{"formula": "Ir–CO bond cleavage in adsorbed Ir(CO), giving Ir* + CO*, on Ir(100)", "xc": "harmonic transition-state theory on r2SCAN+rVV10//rev-vdW-DF2", "remark": "the same calculation in rev-vdW-DF2 missed its lab check on barriers", "log10 of the forward rate constant in s⁻¹ (200 °C)": 7.5, "log10 of the forward rate constant in s⁻¹ (300 °C)": 8.4, "log10 of the forward rate constant in s⁻¹ (400 °C)": 9.0, "log10 of the backward rate constant in s⁻¹ (300 °C, per site at unit coverages)": 7.7}
{"formula": "MoOCl4* dissociation to MoCl4* + O* on Si/Mo(321) with 5.4 Si atoms/nm²", "case": "1.11 nm² cell", "xc": "harmonic transition-state theory on rev-vdW-DF2", "remark": "this method missed its lab check on clean surfaces' barriers; it may split as it lands; the barrier may be too high, as the path starts above the reactants' lowest state; may be too fast, as any rise to the separated fragments isn't counted; further bonds break past the saddle", "log10 of the forward rate constant in s⁻¹ (200 °C)": 7.3, "log10 of the forward rate constant in s⁻¹ (300 °C)": 8.3, "log10 of the forward rate constant in s⁻¹ (400 °C)": 9.0}
{"formula": "reaction Cu(hfac)(cod)* → Cu(CF3C(O)CC(CF3)O)(cod)* + H* on Al-terminated θ-CuAl2(001) precovered with 3.8 C2H5 per nm²", "case": "1.83 nm² cell, cod: 1,5-cyclooctadiene, hfac: hexafluoroacetylacetonate", "xc": "harmonic transition-state theory on rev-vdW-DF2", "remark": "this method missed its lab check on clean surfaces' barriers; the layer rearranges into a higher form than its reference, and a lower one may exist; an adsorbed state may be short-lived; it may split as it lands; the surface itself rearranges; may be too fast, as any rise to the separated fragments isn't counted", "log10 of the forward rate constant in s⁻¹ (200 °C)": -9.9, "log10 of the forward rate constant in s⁻¹ (300 °C)": -5.9, "log10 of the forward rate constant in s⁻¹ (400 °C)": -3.0}
{"formula": "the reaction RhCl(PF3)2* → Rh(PF3)2* + Cl* on Rh(111) precovered with 15.9 Zn per nm²", "case": "1.57 nm² cell", "xc": "harmonic transition-state theory on optB88-vdW//rev-vdW-DF2", "remark": "the same calculation in rev-vdW-DF2 missed its lab check on clean surfaces' barriers; it may split as it lands; may be too fast, as any rise to the separated fragments isn't counted", "log10 of the forward rate constant in s⁻¹ (200 °C)": 11.6, "log10 of the forward rate constant in s⁻¹ (300 °C)": 11.8, "log10 of the forward rate constant in s⁻¹ (400 °C)": 11.9}
{"formula": "the reaction Ru(tmm)(CO)3* → Ru(CO)3* + tmm* on Ru(10-15) precovered with 11.8 H per nm²", "case": "1.69 nm² cell, tmm: trimethylenemethane", "xc": "harmonic transition-state theory on optB88-vdW//rev-vdW-DF2", "remark": "the same calculation in rev-vdW-DF2 missed its lab check on clean surfaces' barriers; a ligand is bound by another atom than usual; may be too fast, as any rise to the separated fragments isn't counted", "log10 of the forward rate constant in s⁻¹ (200 °C)": 5.5, "log10 of the forward rate constant in s⁻¹ (300 °C)": 6.9, "log10 of the forward rate constant in s⁻¹ (400 °C)": 7.9}
{"formula": "the reaction CNH* → CN* + H* on Pt(111)", "xc": "harmonic transition-state theory on r2SCAN+rVV10//rev-vdW-DF2", "remark": "the same calculation in rev-vdW-DF2 missed its lab check on barriers", "log10 of the forward rate constant in s⁻¹ (200 °C)": 2.9, "log10 of the forward rate constant in s⁻¹ (300 °C)": 4.5, "log10 of the forward rate constant in s⁻¹ (400 °C)": 5.7, "log10 of the backward rate constant in s⁻¹ (300 °C, per site at unit coverages)": 6.9}
{"formula": "the reaction CH3* → CH2* + H* on Ni-terminated δ-Ni2Si(100) (axes b < a < c) precovered with 7.6 CH3 per nm²", "case": "1.05 nm² cell", "xc": "harmonic transition-state theory on rev-vdW-DF2", "remark": "this method missed its lab check on clean surfaces' barriers; the layer rearranges into a higher form than its reference, and a lower one may exist; the search may have missed a lower arrangement of the layer", "log10 of the forward rate constant in s⁻¹ (200 °C)": 7.8, "log10 of the forward rate constant in s⁻¹ (300 °C)": 8.7, "log10 of the forward rate constant in s⁻¹ (400 °C)": 9.3, "log10 of the backward rate constant in s⁻¹ (300 °C, per site at unit coverages)": 10.3}
{"formula": "decomposition of chemisorbed or physisorbed Ru(C2H5)Cl(CO)3 to surface-bound Ru(C2H4)Cl(CO)3 and H on Al/Ru-terminated RuAl(110)", "xc": "harmonic transition-state theory on rev-vdW-DF2", "remark": "this method missed its lab check on barriers; a ligand is bound by another atom than usual", "log10 of the forward rate constant in s⁻¹ (200 °C)": -1.4, "log10 of the forward rate constant in s⁻¹ (300 °C)": 0.9, "log10 of the forward rate constant in s⁻¹ (400 °C)": 2.6, "log10 of the backward rate constant in s⁻¹ (300 °C, per site at unit coverages)": -2.8}